Calculated properties

LDA (VWN) run on CaZn₂P₂ (calcium zinc phosphide) [P3̄m1, no. 164], -1% [0001] uniaxial strain finished: electron effective mass = 0.32 mₑ
GGA-PBEsol run on Ga2AlP2As [P3m1] (remark: doubtful) finished: electron effective mass = 0.37 mₑ
WC run on ordered Mg₀.₅Zn₀.₅Se [P3m1, no. 156] finished: electron effective mass = 0.12 mₑ
mBJ run on zincblende CdTe [F4̄3m, no. 216], biaxially strained by +1% in the (001) plane finished: electron effective mass = 0.14 mₑ; vs experimental value: unstrained CdTe (zincblende, F-43m): electron mass 0.096 m_e (298 K)